Simulation summary

compound & system & functional & remark & result \\
\hline
4H-SiC:Cd (P63mc, [Cd] = 1.3×10²¹ cm⁻³, 2.78% of Si sites) & neutral impurity under periodic boundary conditions, hexagonal-layer site surrounded by 4 C, site-symmetry group 3m, cell held at the undoped r2SCAN lattice, without spin-orbit coupling & LAK on r2SCAN geometries & not checked against measurements; another form is close in energy, and other methods may prefer it & magnetic moment per impurity atom 2 μB; magnetic moment of the cadmium atom 0.22 μB; magnetic moment on the ligands of Cd 0.72 μB \\
GaN (P63mc) with Ca on 2.78% of the Ga sites (1.2×10²¹ cm⁻³) & periodic array of neutral dopants, at the undoped r2SCAN lattice, no spin-orbit coupling & TASK on r2SCAN geometries & not checked against measurements; its carriers are neither clearly free nor bound & magnetic moment per impurity atom 1 μB; magnetic moment of the calcium atom 0.04 μB; magnetic moment on the ligands of Ca 0.49 μB \\
γ-InSe (R3m) with Zn on 6.25% of the In sites (1.1×10²¹ cm⁻³) & bulk layered crystal, periodic array of neutral dopants, site beside 3 Se and 1 In (in its layer's lower half, along z), at the undoped r2SCAN+rVV10 lattice, site symmetry 3m, no spin-orbit coupling & LAK on r2SCAN+rVV10 geometries & not checked against measurements; another form is close in energy, and other methods may prefer it & magnetic moment per impurity atom 0.67 μB; magnetic moment of the zinc atom 0.02 μB; magnetic moment on the ligands of Zn 0.22 μB \\
4H-SiC (P63mc) with Tl on 1.56% of the C sites (7.6×10²⁰ cm⁻³) & periodic array of neutral dopants, site beside 4 Si (hexagonal), at the undoped r2SCAN lattice, site symmetry 3m, no spin-orbit coupling & r2SCAN meta-GGA & not checked against measurements; another form is close in energy, and other methods may prefer it & magnetic moment per impurity atom 1 μB; magnetic moment of the thallium atom 0.21 μB; magnetic moment on the ligands of Tl 0.18 μB \\
2H-WSe2 (P63/mmc) with Cl on 6.25% of the Se sites (2.0×10²¹ cm⁻³) & bulk layered crystal, periodic array of neutral dopants, at the undoped r2SCAN+rVV10 lattice, no spin-orbit coupling & TASK on r2SCAN+rVV10 geometries & not checked against measurements & magnetic moment per impurity atom 0.51 μB; magnetic moment of the chlorine atom 0.02 μB; magnetic moment on the ligands of Cl 0.54 μB \\
AlAs (space group F-43m) doped with 3.4×10²⁰ cm⁻³ Ge occupying 1.56% of the As sublattice & periodically repeated neutral dopants, lattice constants fixed at the undoped r2SCAN values, no SOC & LAK on r2SCAN geometries & not checked against measurements; its carriers are neither clearly free nor bound & magnetic moment per impurity atom 0.54 μB; magnetic moment of the germanium atom 0.08 μB; magnetic moment on the ligands of Ge 0.03 μB \\
Re-doped InGaZnO$_4$ (R3m, 11.1% of In sites substituted, 1.4×10²¹ cm⁻³) & crystalline, Ga and Zn in distinct layers, ordered neutral dopants, lattice constants fixed at pristine r2SCAN values, SOC neglected & TASK on r2SCAN geometries & not checked against measurements & magnetic moment per impurity atom 2.99 μB; magnetic moment of the rhenium atom 2.63 μB; magnetic moment on the ligands of Re -0.01 μB \\
cubic BN (F-43m) with Ge on 3.12% of the N sites (2.7×10²¹ cm⁻³) & periodic array of neutral dopants, at the undoped r2SCAN lattice, site symmetry 3m, no spin-orbit coupling & TASK on r2SCAN geometries & not checked against measurements; another form is close in energy, and other methods may prefer it & magnetic moment per impurity atom 1 μB; magnetic moment of the germanium atom 0.31 μB; magnetic moment on the ligands of Ge 0.27 μB \\